Simulation summary

CuGa2PN4 in Pmn21 by r2SCAN -> r2SCAN electronic dielectric constant 5.58
LiMgNi2Al3 in I4mm by r2SCAN -> enthalpy of formation -0.39 eV/atom
Ac in Fm-3m, (331) surface by r2SCAN -> workfunction 2.82 eV
Li2Mg22N7F25 in Amm2 by r2SCAN+rVV10 -> modulus of elasticity in shear 83 GPa, Young's modulus 199 GPa